Calculated properties

Task: estimate the r²SCAN result for ZnGeWO6 (P-31c, No. 163).
Answer: volume per atom 10 Å^3/atom

Q: What does GGA-PBEsol give for Ni2Mn3Pd2 (Fmm2, No. 42) (remark: doubtful)?
A: The volume per atom is 12 Å^3/atom.

Task: estimate the r²SCAN result for La2AuGe (P4/mmm).
Answer: volume per atom 27 Å^3/atom

Q: What does r²SCAN give for ordered In0.5Ga0.5S (I4/mcm, No. 140)?
A: The volume per atom is 23 Å^3/atom.

Q: What does r²SCAN give for Si4CGe3 (P-4m2, No. 115)?
A: The volume per atom is 18 Å^3/atom.

Task: estimate the EAM (force field) result for Co2PdNi3 (C2/m).
Answer: volume per atom 12 Å^3/atom

Q: What does rev-vdW-DF2 give for TaSn2VSe8 (P2/m, No. 10)?
A: The volume per atom is 24 Å^3/atom.

Q: What does GGA-PBEsol give for GaAlIn6Ba (P4mm, No. 99)?
A: The volume per atom is 26 Å^3/atom.

Q: What does MACE-MPA-0 (machine-learned potential) give for NiFe8Y2La (R3m, No. 160)?
A: The volume per atom is 16 Å^3/atom.

Q: What does SCAN0 give for Be2GeSiAs4 (I-4)?
A: The volume per atom is 19 Å^3/atom.

Task: estimate the HSE result for FeRu3Al12 (Amm2).
Answer: volume per atom 17 Å^3/atom

Q: What does PET-OMat-S (machine-learned potential) give for Hf2BN (Cmcm, No. 63)?
A: The volume per atom is 12 Å^3/atom.

Task: estimate the GGA-PBEsol result for Pb2RuSrO6 (P21/c, No. 14).
Answer: volume per atom 14 Å^3/atom

Task: estimate the r²SCAN+rVV10 result for Ni2La2Ca (Cmmm, No. 65).
Answer: volume per atom 26 Å^3/atom

Task: estimate the r²SCAN result for InAg2Mg2 (P4/mbm, No. 127).
Answer: volume per atom 20 Å^3/atom

Task: estimate the GGA-PBEsol result for Al3NiCuIrY3 (P-6, No. 174).
Answer: volume per atom 18 Å^3/atom